Calculated properties

gas-phase ligand exchange Ti(CH3)2Cp2 + Zn(C2H5)2 → Ti(C2H5)(CH3)Cp2 + Zn(C2H5)(CH3) by PW6B95-D3(BJ)//ωB97X-D3(BJ) (remark: not checked against measurements) → enthalpy barrier at 298 K with respect to the free reactants on the singlet potential energy surface 67.3 kJ mol⁻¹